Calculated properties

lanthanum hexaboride (Pm-3m) by PBEsol → compression modulus 181 GPa [observed: bulk modulus 170 GPa (single crystal, 200 K, ultrasonic)]
lithium metaarsenate (R-3c) by PBEsol (remark: doubtful) → reciprocal of the direction-averaged inverse hole effective mass 1.356 mₑ